[r2SCAN+rVV10] polar orthorhombic (Pca21) ZrO2 with Al on 12.5% of the cation sites and compensating vacancies on 3.12% of the O sites, clamped to the polar phase's (111) plane at 0% biaxial strain, in its own lowest orientation, one quasi-random Zr28Al4O62 cell (remark: the best-oriented polar phase is strongly distorted): effective number of nearest neighbors of Al = 5.1, mean bond length at Al sites = 1.892 angstrom, effective number of nearest neighbors of Zr = 6.3, mean bond length at Zr sites = 2.128 angstrom, effective number of nearest neighbors of O = 3.1, mean bond length at O sites = 2.089 angstrom